DFT results

1. BiNa2Sb [No. 14]: r²SCAN+rVV10 atomic volume 30.0 A^3/atom
2. Li3CoH6 [P21/c]: PBE magnetic moment per atom 0.00 μB/atom
3. Cs4AuSbCl10 [Cmmm]: HSE06 theoretical direct band gap 0.57 eV
4. UOCl3 [No. 136]: r²SCAN+rVV10 maximum magnetic moment on an individual atom 0.91 Bohr magnetons, μ0M 0.00 T, ferromagnetic stabilization energy relative to the lowest competing magnetic order -8 meV per magnetic atom
5. V7CrO8 [No. 12]: r²SCAN+U theoretical direct band gap 1.21 eV
6. Ba4Fe2Po2O11 [Cm]: r2SCAN maximum magnetic moment on an individual atom 3.52 Bohr magnetons, μ0M 0.00 T, ferromagnetic stabilization energy relative to the lowest competing magnetic order -16 meV per magnetic atom
7. CuMnO5P [No. 15]: r2SCAN atomic volume 11.0 A^3/atom
8. Ni16FeMg3La4 [No. 215]: r2SCAN volumetric mass density 7.67 g cm⁻³, cohesive energy per atom 4.35 eV atom⁻¹, density of states at the Fermi energy 0.761 per eV per atom
9. Li2GeS3 [Fdd2]: r2SCAN atomic volume 20.3 A^3/atom
10. boron trifluoride [No. 152]: HSE06 theoretical energy gap 10.62 eV
11. potassium aurate [No. 63]: HSE06 theoretical direct band gap 3.73 eV
12. VSr2Si2O8 [No. 100]: r²SCAN+U atomic volume 13.5 A^3/atom
13. SnO [R3c]: rev-vdW-DF2 magnetic moment per atom 0.00 μB/atom
14. calcite-type aluminum orthoborate [No. 167], gap: HSE06, wavelength: 589, thickness: 500: r²SCAN with independent particles and HSE06's gap, where absorption reaches 1 per μm (remark: by direct transitions alone, 0.59 eV above the indirect gap) photon energy at which the absorption coefficient reaches 1 μm⁻¹ 8.54 eV
15. Ca2W2Si2C [I4/mmm]: r2SCAN E_f -0.28 eV atom⁻¹
16. dititanium carbide [No. 166]: r2SCAN volumetric mass density 4.52 g cm⁻³, formation energy with respect to competing phases 15 meV atom⁻¹, cohesive energy per atom 6.39 eV atom⁻¹, density of states at the Fermi energy 0.67 per eV per atom
17. ScPd2Si2 [I4/mmm], (103) surface: r2SCAN work function 4.35 eV
18. TcMnO3 [No. 161], double counting: following, kelvin: 600: PBEsol+DMFT at 600 K magnetic-ion contribution to the states at the poorer edge of that gap 69 %
19. iron mononitride [No. 216]: r2SCAN modulus of rigidity 61 GPa, Young's modulus 163 GPa
20. CdMg3Ca2As4 [No. 156]: r²SCAN+rVV10 E_f -1.04 eV atom⁻¹
21. Cu2LiK3As2 [No. 12]: HSE06 E_f -0.47 eV atom⁻¹
22. RbLaF4 [I41/amd]: r2SCAN E_f -3.97 eV atom⁻¹
23. TiGdSbO6 [No. 149]: r²SCAN+U (remark: the magnetic order is undecided) magnetic moment per atom 0.78 μB/atom
24. CuGaCl4 [I-4]: PBE theoretical direct band gap 1.91 eV
25. TcCoDy2O6 [No. 11]: r2SCAN (remark: 4f moments left out) maximum magnetic moment on an individual atom 2.44 Bohr magnetons, μ0M 0.00 T, ferromagnetic stabilization energy relative to the lowest competing magnetic order -66 meV per magnetic atom
26. Pb2MgF6 [P42/mnm]: HSE06 E_f -2.76 eV atom⁻¹
27. W2AlLiO8 [No. 3]: r2SCAN magnetic moment per atom 0.00 μB/atom
28. WTiLu2O8 [No. 3]: r²SCANh atomic volume 11.4 A^3/atom
29. FeRb3S3 [No. 189]: PBE volumetric mass density 2.88 g cm⁻³, formation energy with respect to competing phases 77 meV atom⁻¹, cohesive energy per atom 3.20 eV atom⁻¹, density of states at the Fermi energy 0.92 per eV per atom
30. Tl3Cs2I7 [No. 123]: HSE06 theoretical energy gap 2.14 eV
31. SnHgCu2Te4 [No. 82]: r2SCAN volumetric mass density 6.57 g cm⁻³, formation energy with respect to competing phases 3 meV atom⁻¹, cohesive energy per atom 2.76 eV atom⁻¹, density of states at the Fermi energy 0.034 per eV per atom; vs experimental value: SnHgCu2Te4 (stannite, I-42m): density 6.76 g/cm³ (300 K, X-ray)
32. FeCo3 [P4/mmm]: r2SCAN volumetric mass density 8.63 g cm⁻³, formation energy with respect to competing phases 15 meV atom⁻¹, cohesive energy per atom 4.81 eV atom⁻¹, density of states at the Fermi energy 0.85 per eV per atom